Computed values

Crystal  Space group  Case  Functional  Remark  Equilibrium E_a for Ni-vacancy-assisted diffusion from the ground-state site, Ni-rich [eV]  Equilibrium E_a for Al-vacancy-assisted diffusion from the ground-state site, Ni-rich [eV]  Equilibrium E_a for Ni-vacancy-assisted diffusion from the ground-state site, Al-rich [eV]  Equilibrium E_a for Al-vacancy-assisted diffusion from the ground-state site, Al-rich [eV]
cubic NiAl  Pm-3m, no. 221  solute Cd atoms, rich limits set by the pure elements or spontaneous vacancies, ignoring other compounds  DFT-r2SCAN  this method missed its lab check; this route is in doubt  5.98  2.90  2.81  3.96